CaLa2ZrO6 [#14] by DFT-r2SCAN => formation energy from the elements -3.7 eV per atom
Mn3Hf2N5 [#166] by DFT-r2SCAN (remark: the magnetic order is undecided) => maximum local moment m_max 4.09 μB, magnetic polarization J 0.00 T, absolute DOS spin polarization at EF 0.00 %
YZrGe2 [#11] by r2SCAN+rVV10 => bulk modulus K 106 GPa
(201)-oriented Tc3Co surface [#59] by DFT-r2SCAN => vacuum work function 4.6 eV
InAl(BO3)2 [#148] by DFT-r2SCAN => density 4.73 g/cm³, energy above the convex hull of competing phases -7 meV per atom, E_coh 6.15 eV per atom
Zr2Ni6Rh [C2/m], (26-1) surface by DFT-r2SCAN => vacuum work function 4.1 eV
MgZnMnO4 [#91] by r2SCAN+U => bulk modulus K 177 GPa
In2Ga3O6(AsO4) [#147] by DFT-HSE06 => computed smallest direct band-gap energy Eg,dir 2.85 eV, computed energy gap including spin-orbit interaction 2.62 eV